Simulation summary

## α-cristobalite SiO<sub>2</sub>(101) with 4.9 Q³ silanols/nm², C atom (in C6H16HfN2; bonded to 3 H and N; one of 2 alike) of the adsorbed product of the step O-Hf(NEtMe)3* + H → O-Hf(NEtMe)2* + HNEtMe (earlier: Hf(NEtMe)4 binds at O-H and loses NEtMe as HNEtMe), coverage 0.61 per nm²
HSE06 ΔSCF on r2SCAN+rVV10 geometries results
remark: its lab check passed, but had no case like this; the product may have lower forms
C 1s core ionization energy (relative to the vacuum level of the surface with no adsorbate, calibrated using one experimental peak): 290.89 eV